crystal & case & method & remark & ⁷¹Ga quadrupolar coupling constant C_Q [MHz] \\
\hline
amorphous InGaZnO4 with a low mass density of 5.24 g cm⁻³ & Ga atom (bonded to 4 O; 2.05 Å from the defect) at an O vacancy (charge +2; the missing O was bonded to 1 Ga and 3 Zn; nearest metals Zn at 1.8 Å, Ga at 2.0 Å, Zn at 2.8 Å, Zn at 2.8 Å and In at 3.5 Å) & HSE06 on r²SCAN geometries & such values missed their lab check; a learned potential made the glass; includes a lasting rearrangement of the glass & 15.6 \\